Computed values

formula  space group  system  theory  remark  result
lanthanum oxyfluoride (LaOF)  F-43m, no. 216  -  BLYP  -  energy relative to the R-3m structure 52.03 meV/atom
CdI2  -  sheet  DFT (r2SCAN)  -  electron affinity 3.75 eV
AgBSn  P6_3/mmc, no. 194  -  DFT-PBEsol  -  density 7.489 g/cm³; mean distance to the nearest neighbour 2.491 Å; lattice constant a 3.855 Å; lattice constant c 8.181 Å; mean distance from the Sn site to its 3 nearest neighbours 2.226 Å
ordered Zn0.25Cd0.75O  P-43m, no. 215  ε_biax = +0.5% in the (001) plane  DFT-PBE  -  energy relative to the unstrained cell 0.106 meV/atom; mean in-plane stress, positive in tension 0.253 GPa
zinc chloride (ZnCl2)  -  two-dimensional (2D) nanosheet  WC  -  electron affinity 2.68 eV
Ge3N2P2  Pm, no. 6  ε_biax = -2% in the (001) plane  DFT-PBE  -  density of states within about 0.4 eV of the Fermi level 0.134 states/eV per atom; mean in-plane stress, positive in tension -3.634 GPa
KSrCO3F  P-6m2, no. 187  +0.75% strain applied along the [0001] axis  DFT-PBEsol  -  mean transverse strain -0.111 %
Ge3C  P6_3mc, no. 186  -  DFT (r2SCAN)  -  lowest optical phonon at the zone centre (negative if imaginary) 56.40 cm⁻¹
CdCoF4  Cmmm, no. 65  at the lattice parameters of MgCoF4  PBEsol+U  -  net moment 0.50 μB/atom
MnNbP2  P-3m1, no. 164  -  PW91  doubtful: it includes the strain energy of another functional's geometry  energy of formation -0.73 eV/atom
FeRh3Pb5  Fmmm  -  DFT-PBE  -  calculated gap between filled and empty bands at the mesh's k-points, which can be wider than the band gap (0 if under 0.1 eV) 0.00 eV
In4GaAlAs6  P3m1, no. 156  ε_biax = +0.8% in the (0001) plane  DFT (LDA)  -  energy relative to the unstrained cell 1.299 meV/atom; mean in-plane stress, positive in tension 1.032 GPa